Task: estimate the r2SCAN meta-GGA result for NbTaS2Se2 (P3m1) (-3% biaxial strain in the (0001) plane).
Answer: density of states within about 0.2 eV of the Fermi level 0.791 states/eV per atom

Task: estimate the DFT (PBE) result for WP (tungsten phosphide) (P-6m2, hexagonal) (+1% uniaxial strain along [11-20]).
Answer: density of states within about 0.2 eV of the Fermi level 0.412 states/eV per atom, mean Fermi velocity 6.423 10⁵ m/s, energy relative to the unstrained cell 1.216 meV/atom and uniaxial stress, positive in tension 2.710 GPa

Q: What does WC give for Fe3GaN (Pm-3m, cubic) (remark: doubtful: a missing or small moment may come from starting with too little spin, or none)?
A: The density of states within about 0.2 eV of the Fermi level is 1.018 states/eV per atom.

Task: estimate the DFT-LDA result for In2GaBSb4 (Pm).
Answer: density of states within about 0.2 eV of the Fermi level 0.054 states/eV per atom

Q: What does LDA (VWN) give for Pd4Se (P-42_1c, tetragonal) (-1% biaxial strain in the (001) plane)?
A: The density of states within about 0.2 eV of the Fermi level is 0.470 states/eV per atom.

Task: estimate the RPBE result for LiAg7 (Fm-3m, cubic).
Answer: density of states within about 0.2 eV of the Fermi level 0.273 states/eV per atom

Q: What does DFT (PBEsol) give for ReNBr (P-6m2, hexagonal)?
A: The density of states within about 0.2 eV of the Fermi level is 0.642 states/eV per atom.

Task: estimate the DFT (PBEsol) result for CrNbCN (R3m, rhombohedral).
Answer: density of states within about 0.2 eV of the Fermi level 0.408 states/eV per atom, mean Fermi velocity 3.398 10⁵ m/s and spin polarisation near the Fermi level 10.42 %

Task: estimate the WC result for RhNiAl2 (P4/mmm, tetragonal) (+2.4% uniaxial strain along [001], other dimensions held).
Answer: density of states within about 0.2 eV of the Fermi level 0.437 states/eV per atom and mean Fermi velocity 4.621 10⁵ m/s

Task: estimate the revTPSS result for Ni2NF (P-4m2, tetragonal) (remark: doubtful).
Answer: density of states within about 0.2 eV of the Fermi level 0.352 states/eV per atom

Q: What does r2SCAN meta-GGA give for a two-dimensional (2D) nanosheet of CeLaTe6 (remark: doubtful)?
A: The density of states within about 0.2 eV of the Fermi level is 0.330 states/eV per atom, the spin polarisation near the Fermi level is 43.78 % and the largest spin moment on one atom is 0.874 μB.

Task: estimate the WC result for rutile tungsten dioxide.
Answer: density of states within about 0.2 eV of the Fermi level 0.298 states/eV per atom